First-principles data

MACE-MPA-0 (machine-learned potential) run on ordered CsBr₀.₅I₀.₅ (P4/mmm), (110) surface, slab thickness = 15.5 Å finished: specific surface energy = 0.15 J/m2
r2SCAN run on rock salt CNb, (001) surface, slab thickness = 11.2 Å finished: specific surface energy = 1.55 J/m2; vs lab value: CNb (Fm-3m): mean surface energy 2.35 J/m²
MACE-MPA-0 (machine-learned potential) run on InMg (P4/mmm), (110) surface, slab thickness = 6.9 Å finished: specific surface energy = 0.50 J/m2
PET-MAD-S 1.6+D3(BJ) (machine-learned potential) run on SeTe (C2), (100) surface, slab thickness = 16.5 Å finished: specific surface energy = 0.52 J/m2
PBE run on CdHg₂Se₆Zn₃ (Cm), (010) surface, slab thickness = 19.0 Å finished: specific surface energy = 0.17 J/m2
SevenNet-0 (machine-learned potential) run on SnGeO4 (P21/c), (001) surface, 4.9 Å film finished: specific surface energy = 0.99 J/m2
r2SCAN run on ordered InP₀.₈As₀.₂ (I4̄m2), (100) surface, slab thickness = 8.5 Å (remark: doubtful: it includes the strain energy of another functional's geometry) finished: specific surface energy = 0.67 J/m2
PBEsol run on chalcopyrite CdGeP₂ (I4̄2d), (110) surface, slab thickness = 6.1 Å finished: specific surface energy = 0.75 J/m2
PBE run on FeB-type HfSi (Pnma), (001) surface, slab thickness = 10.4 Å (remark: doubtful: it includes the strain energy of another functional's geometry) finished: specific surface energy = 2.32 J/m2
PBEsol run on PdSi₂Ti (Pmc2₁), (010) surface, slab thickness = 9.5 Å finished: specific surface energy = 1.54 J/m2
BLYP run on CsRbFCl (P4mm), (110) surface, 12.6 Å film (remark: doubtful: it includes the strain energy of another functional's geometry) finished: specific surface energy = 0.05 J/m2
rigid-ion Morse (force field) run on alpha-Al2O3 (R-3c), (0001) surface, 6.5 Å film finished: specific surface energy = 2.66 J/m2; vs lab value: Al2O3 (R-3c): mean surface energy 1 J/m² (from equilibrium with liquid nickel, sessile drop)
PBEsol run on AgAuCu₂Sn₂ (I4mm), (100) surface, slab thickness = 8.2 Å finished: specific surface energy = 0.93 J/m2
PBEsol run on ZnSiO3 (C2/m), (001) surface, 22.1 Å film finished: specific surface energy = 0.76 J/m2
r2SCAN run on cubic F₆K₂Si (Fm3̄m), (110) surface, slab thickness = 5.7 Å finished: specific surface energy = 0.22 J/m2
SevenNet-0 (machine-learned potential) run on ordered Sc₀.₅In₀.₅N (P4/mmm), (110) surface, slab thickness = 6.8 Å finished: specific surface energy = 0.85 J/m2